Formula	Space group	Functional	Result
Hf1 O8 Sn2 Zr1	P422	r2SCAN	electron effective mass m* 0.48 m₀
CdSnSi2O7	C2	MACE-MPA-0 (machine-learned potential)	lowest Γ-point phonon frequency excluding acoustic modes (imaginary reported as negative) 46.74 1/cm